First-principles data

compound & system & theory & remark & isotropic P-31 hyperfine coupling of the atom with the most spin (charge state -2) [MHz] \\
\hline
V_In near the Al2O3/In-terminated InP(001) interface & interface 1, upper (001) surface of InP, cation-terminated, adjoining Al2O3: site 6.5 Å within InP, bonded to 4 P & HSE06 hybrid DFT & one site in one model; this method missed its lab check & 304.2 \\